Calculated properties

An O atom (bonded to 3 In and 1 Ga; 3.93 Å from the defect) at an O vacancy holding one H (charge -1; as H on metal; the missing O was bonded to 1 In and 2 Ga; nearest metals Ga at 1.9 Å, Ga at 2.0 Å, In at 2.2 Å, In at 3.1 Å and Ga at 3.2 Å) in amorphous InGaO_x (In/Ga = 1/1) was studied in r²SCAN (remark: not checked against measurements; a learned potential made the glass; it may ionize in a larger cell; metals trap two of the electrons, and in HSE06 such forms are almost never as stable as charge +1; without the cell's charged background, about 0.2 eV higher per unit of positive charge; with the core hole its sign may differ), where its ΔE_B(O 1s, initial state) with respect to the pristine-film O average equals 0.16 eV and its O 1s BE shift (initial state only, same atom, defective minus pristine) equals -0.01 eV. Within HISS, substitutional F at the O site in low-density amorphous InGaZnO4 (ρ = 4.75 g/cm³) (O site, original bond lengths 1.80 Å (Ga), 1.91 Å (Zn), 2.10 Å (Zn)) (remark: a learned potential made the glass; not checked against measurements; one site in one model) is found to have an incorporation energy of ½F2 into the O vacancy (initial charge 0, final charge +1, Fermi energy at the CBM, negative if exothermic) of -3.86 eV and an incorporation energy of ½F2 into the O vacancy (initial charge +2, final charge +1, Fermi energy at the CBM, negative if exothermic) of -6.59 eV. Within r2SCAN+rVV10//rev-vdW-DF2, the elementary step CH3CNHC* + * → CH3CNC* + H* on Ru(10-15) (remark: not checked against measurements) is found to have a ΔE_r (each adsorbed species calculated separately) of -0.10 eV. a free-standing (101) film of 4 cation layers cut from anatase (I41/amd) TiO2 (2×1 cell, with 1 NH3 taken up on each face per 39 Å² cell) was studied in r2SCAN+rVV10 (remark: not checked against measurements; sensitive to the arrangement of H; the k-mesh can miss a band edge), where its electron affinity E_ea of the termination with the higher vacuum energy, using the bulk conduction band edge equals 3.24 eV and its bulk-based EA of the surface with the lower E_vac equals 3.21 eV. Within r²SCAN, an O atom (bonded to 2 In and 1 Ga; 2.77 Å from the defect) at an O vacancy holding two H (charge 0; as two H on metals; the missing O was bonded to 1 In and 3 Ga; nearest metals Ga at 2.1 Å, Ga at 2.1 Å, In at 2.3 Å, Ga at 2.8 Å and In at 3.5 Å) in amorphous InGaO_x (In/Ga = 1/5) (remark: not checked against measurements; a learned potential made the glass; with the core hole its sign may differ) is found to have a ΔE_B(O 1s, initial state) with respect to the pristine-film O average of -0.31 eV and an O 1s BE shift (initial state only, same atom, defective minus pristine) of 0.03 eV. Within HISS, N on Si's site in beta-Si3N4 (space group P63/m) (net spin 1 μB at charge +2 and 0 μB at charge +1) (remark: a lower electronic state was found; one vibration describes it poorly; such barriers missed their lab check, and real ones can be far lower) is found to have a classical barrier to hole trapping by the defect in charge state +1, from configuration-coordinate curves of 0.59 eV. The reaction Ge2H6(g) → GeH3* + GeH3* (dissociative adsorption) at the two atoms of one dimer (bare Si and bare Si) on Br/Si(001)-(2×1), Br-covered everywhere but the reaction site (2.36 nm² supercell) was studied in rev-vdW-DF2//r2SCAN+rVV10 (remark: not checked against measurements), where its binding energy before reaction (negative if bound) equals -0.72 eV and its product energy referenced to the separated reactants equals -2.25 eV. Within optB88-vdW//rev-vdW-DF2, the reaction CH2C(CH)CH2* → CH2CCH2* + CH* on Al/Rh-terminated RhAl(110) (remark: not checked against measurements) is found to have a ΔE_r (each adsorbed species calculated separately) of 0.34 eV.